cubic neptunium monotelluride(110) slab (Fm3̄m, cubic), 10.8 Å film | HSE06 | net spin moment: 2.26 μB/atom
orthorhombic CoPt₅(010) slab (Cmmm, orthorhombic), 17.4 Å film | r²SCAN+rVV10 | net spin moment: 0.57 μB/atom
orthorhombic Ta₂Nb₂Ir₅ (Immm, orthorhombic) | r2SCAN | average volume per atom: 15.8 Å³/atom
rhombohedral Ba₃Cu₃Si₂ (R3̄m, rhombohedral), Vac_{Ba}⁰ center (14-fold site), 32-atom cell | TASK | density of states within about 0.4 eV of the Fermi energy: 0.291 states/eV per atom
AuGaBrI3 (P1), sheet, 1 layer | r²SCAN+D3(BJ) | electron band mass: 1.55 m₀
tetragonal BeHgZn₂Te₄ (I4̄, tetragonal), Cd_{Zn} center (site 2 of 2), 1 in 10 | PBEsol | substitution energy E_sub: 0.02 eV
Sc3CuZn3Si2 (P31m), neutral Sc-on-Zn antisite, 27-atom cell, from the pure elements | HSE06 (remark: doubtful: it includes the strain energy of another functional's geometry) | ΔEf: 1.01 eV
tetragonal Fe₄PtNi₃ (P4/mmm, tetragonal), Pd_{Ni} center (site 1 of 3), 1 in 12 | PBEsol | density of states within about 0.4 eV of the Fermi energy: 0.826 states/eV per atom | near-EF spin polarization: -26.18 % | total spin magnetic moment of the cell: 51.52 Bohr magnetons | largest local spin magnetic moment μ_spin: 2.727 Bohr magnetons